Calculated properties

vdW-DF-cx gives triclinic Cs$_4$Au$_2$Cu$_2$TeSe$_2$S in P1 a formation energy from the elements of -0.75 eV per atom.
HSE06 predicts that the (100) surface of MgLa2Y in C2/m (10.5 Å film) has a theoretical electronic band gap of 0.00 eV.
MS-B86bl gives the (100) face of tetragonal SrScAs in P4/nmm (film thickness 19.1 Å) (remark: doubtful: it includes the strain energy of another functional's geometry) a surface energy σ of 0.74 J/m^2.
v2-sregTM predicts that hexagonal HfPdNiAl in P$\bar{6}$m2 has a D(E) averaged from about 0.2 eV below to about 0.2 eV above E$_F$ of 0.593 states/eV per atom.
r2SCAN gives the neutral $\mathrm{H_{i}}$ defect in monoclinic YLuTa$_2$O$_8$ in C2 (supercell size: 24 atoms, reference: pure elements) a formation energy E$_f$ of 2.24 eV.
PBEsol gives a film with its surfaces parallel to the (110) planes of PdCu$_4$Zn$_5$ (thickness: approx. 8 Å) (remark: doubtful) a D(E) averaged from about 0.2 eV below to about 0.2 eV above E$_F$ of 0.412 states/eV per atom.
PBEsol gives the (100) face of monoclinic Sc$_5$AsTe$_5$ in C2/m (film thickness 12.0 Å) a theoretical electronic band gap of 0.00 eV.
MACE-MPA-0 (machine-learned potential) gives monoclinic In$_2$TaNbO$_8$ in P2 a bulk modulus B$_0$ of 160 GPa.